crystal & system & theory & remark & result \\
\hline
phosphorus-substituted AlN in the wurtzite structure at an anion-site concentration of 8.33% & stress-free, Al48P4N44 cell & r2SCAN+rVV10 & - & static dielectric tensor component ε$_{11}$ = ε$_{22}$ at constant strain (3 ∥ c) 8.41; static dielectric tensor component ε$_{33}$ at fixed strain 10.60 \\
wurtzite-type AlN with strontium substituted on 25% and zirconium on 25% of the cation sites & stress-free, one quasi-random Al24Sr12Zr12N48 cell & r2SCAN+rVV10 & - & static dielectric tensor component ε$_{11}$ = ε$_{22}$ at constant strain (3 ∥ c) 12.84; static dielectric tensor component ε$_{33}$ at fixed strain 15.96 \\
wurtzite AlN with Ge on 6.25% of the cation sites and compensating vacancies on 2.08% of the cation sites & stress-free, one quasi-random Al44Ge3N48 cell & DFT (LDA) & - & static dielectric tensor component ε$_{11}$ = ε$_{22}$ at constant strain (3 ∥ c) 8.26; static dielectric tensor component ε$_{33}$ at fixed strain 10.51 \\
wurtzite GaN with Sc on 16.7% of the cation sites & (0001) film at +3% biaxial strain, one quasi-random Ga40Sc8N48 cell & DFT (r2SCAN) & not checked against measurements & static dielectric tensor component ε$_{11}$ = ε$_{22}$ at constant strain (3 ∥ c) 11.12; static dielectric tensor component ε$_{33}$ at fixed strain 12.97 \\
GaN (wurtzite), Sc content 50% of cation sites & (0001) film at +3% biaxial strain, one quasi-random Ga24Sc24N48 cell & DFT (r2SCAN) & not checked against measurements & static dielectric tensor component ε$_{11}$ = ε$_{22}$ at constant strain (3 ∥ c) 12.02; static dielectric tensor component ε$_{33}$ at fixed strain 21.47 \\
wurtzite-type AlN with zinc substituted on 16.7% and zirconium on 16.7% of the cation sites & (0001) film at +3% biaxial strain, one quasi-random Al32Zn8Zr8N48 cell & r2SCAN+rVV10 & not checked against measurements & static dielectric tensor component ε$_{11}$ = ε$_{22}$ at constant strain (3 ∥ c) 10.68; static dielectric tensor component ε$_{33}$ at fixed strain 15.68 \\
Al$_{0.75}$Sc$_{0.25}$N (wurtzite), La content 16.7% of cation sites & (0001) film at -2% biaxial strain, one quasi-random Al28Sc12La8N48 cell & DFT (r2SCAN) & not checked against measurements & static dielectric tensor component ε$_{11}$ = ε$_{22}$ at constant strain (3 ∥ c) 12.78; static dielectric tensor component ε$_{33}$ at fixed strain 15.54 \\
wurtzite AlN:O with 6.25% anion-site substitution and 2.08% of cation sites vacant for charge compensation & stress-free, Al47N45O3 cell & hybrid DFT (HSE06) & - & static dielectric tensor component ε$_{11}$ = ε$_{22}$ at constant strain (3 ∥ c) 7.52; static dielectric tensor component ε$_{33}$ at fixed strain 9.24 \\
Al$_{0.67}$Sc$_{0.33}$N (wurtzite), Y content 8.33% of cation sites & stress-free, one quasi-random Al28Sc16Y4N48 cell & hybrid DFT (HSE06) & - & static dielectric tensor component ε$_{11}$ = ε$_{22}$ at constant strain (3 ∥ c) 9.84; static dielectric tensor component ε$_{33}$ at fixed strain 13.78 \\
wurtzite-type GaN with lithium substituted on 2.08% and titanium on 4.17% of the cation sites & stress-free, one quasi-random Ga45Ti2LiN48 cell & hybrid DFT (HSE06) & not checked against measurements & static dielectric tensor component ε$_{11}$ = ε$_{22}$ at constant strain (3 ∥ c) 9.67; static dielectric tensor component ε$_{33}$ at fixed strain 10.92 \\
Al$_{0.67}$Sc$_{0.33}$N (wurtzite), B content 8.33% of cation sites & (0001) film at +1% biaxial strain, one quasi-random Al28Sc16B4N48 cell & DFT (r2SCAN) & not checked against measurements & static dielectric tensor component ε$_{11}$ = ε$_{22}$ at constant strain (3 ∥ c) 10.26; static dielectric tensor component ε$_{33}$ at fixed strain 17.33 \\
wurtzite-type ZnO with sodium substituted on 4.17% and indium on 4.17% of the cation sites & stress-free, one quasi-random Zn44Na2In2O48 cell & hybrid DFT (HSE06) & not checked against measurements & static dielectric tensor component ε$_{11}$ = ε$_{22}$ at constant strain (3 ∥ c) 8.15; static dielectric tensor component ε$_{33}$ at fixed strain 9.27 \\
GaN (wurtzite), Lu content 16.7% of cation sites & (0001) film at -2% biaxial strain, one quasi-random Ga40Lu8N48 cell & DFT (LDA) & not checked against measurements & static dielectric tensor component ε$_{11}$ = ε$_{22}$ at constant strain (3 ∥ c) 9.91; static dielectric tensor component ε$_{33}$ at fixed strain 11.30 \\
La-substituted wurtzite ZnO (cation-site fraction 8.33%) with compensating cation vacancies (cation-site fraction 4.17%) & stress-free, one quasi-random Zn42La4O48 cell & DFT (LDA) & not checked against measurements & static dielectric tensor component ε$_{11}$ = ε$_{22}$ at constant strain (3 ∥ c) 12.34; static dielectric tensor component ε$_{33}$ at fixed strain 11.31 \\
AlN (wurtzite), Gd content 8.33% of cation sites & (0001) film at -3% biaxial strain, one quasi-random Al44Gd4N48 cell & r2SCAN+rVV10 & not checked against measurements & static dielectric tensor component ε$_{11}$ = ε$_{22}$ at constant strain (3 ∥ c) 8.25; static dielectric tensor component ε$_{33}$ at fixed strain 9.73 \\
wurtzite Al$_{0.67}$Sc$_{0.33}$N carrying Hf on the cation sublattice at 2.08% site occupancy and C on the anion sublattice at 2.08% site occupancy & stress-free, one quasi-random Al31Sc16HfCN47 cell & DFT (LDA) & - & static dielectric tensor component ε$_{11}$ = ε$_{22}$ at constant strain (3 ∥ c) 10.04; static dielectric tensor component ε$_{33}$ at fixed strain 14.92 \\
Ge-substituted wurtzite Al$_{0.75}$Sc$_{0.25}$N (cation-site fraction 6.25%) with compensating cation vacancies (cation-site fraction 2.08%) & stress-free, one quasi-random Al32Sc12Ge3N48 cell & hybrid DFT (HSE06) & - & static dielectric tensor component ε$_{11}$ = ε$_{22}$ at constant strain (3 ∥ c) 9.14; static dielectric tensor component ε$_{33}$ at fixed strain 12.00 \\
wurtzite AlN:O with 6.25% anion-site substitution and 2.08% of cation sites vacant for charge compensation & (0001) film at -1% biaxial strain, Al47N45O3 cell & DFT (PBEsol) & not checked against measurements & static dielectric tensor component ε$_{11}$ = ε$_{22}$ at constant strain (3 ∥ c) 7.90; static dielectric tensor component ε$_{33}$ at fixed strain 9.63 \\
Al$_{0.75}$Sc$_{0.25}$N (wurtzite), Y content 8.33% of cation sites & (0001) film at +1% biaxial strain, one quasi-random Al32Sc12Y4N48 cell & DFT (r2SCAN) & not checked against measurements & static dielectric tensor component ε$_{11}$ = ε$_{22}$ at constant strain (3 ∥ c) 9.90; static dielectric tensor component ε$_{33}$ at fixed strain 14.03 \\
AlN (wurtzite), Nd content 16.7% of cation sites & stress-free, one quasi-random Al40Nd8N48 cell & DFT (PBEsol) & - & static dielectric tensor component ε$_{11}$ = ε$_{22}$ at constant strain (3 ∥ c) 10.70; static dielectric tensor component ε$_{33}$ at fixed strain 12.77 \\
wurtzite-type GaN with calcium substituted on 12.5% and silicon on 12.5% of the cation sites & stress-free, one quasi-random Ga36Ca6Si6N48 cell & DFT (LDA) & not checked against measurements & static dielectric tensor component ε$_{11}$ = ε$_{22}$ at constant strain (3 ∥ c) 10.66; static dielectric tensor component ε$_{33}$ at fixed strain 11.34 \\
wurtzite BeO with Mg on 50% of the cation sites & stress-free, one quasi-random Be24Mg24O48 cell & hybrid DFT (HSE06) & not checked against measurements & static dielectric tensor component ε$_{11}$ = ε$_{22}$ at constant strain (3 ∥ c) 7.57; static dielectric tensor component ε$_{33}$ at fixed strain 10.03; high-frequency dielectric constant perpendicular to the c axis 2.84; high-frequency dielectric constant parallel to the c axis 2.88 \\
wurtzite Al0.75Sc0.25N with Ca on 4.17% of the cation sites and Zr on 4.17% of the cation sites & stress-free, one quasi-random Al32Sc12Zr2Ca2N48 cell & DFT (PBEsol) & - & static dielectric tensor component ε$_{11}$ = ε$_{22}$ at constant strain (3 ∥ c) 10.19; static dielectric tensor component ε$_{33}$ at fixed strain 14.02 \\
wurtzite-type GaN with magnesium substituted on 4.17% and zirconium on 4.17% of the cation sites & stress-free, one quasi-random Ga44Mg2Zr2N48 cell & hybrid DFT (HSE06) & not checked against measurements & static dielectric tensor component ε$_{11}$ = ε$_{22}$ at constant strain (3 ∥ c) 9.52; static dielectric tensor component ε$_{33}$ at fixed strain 10.87 \\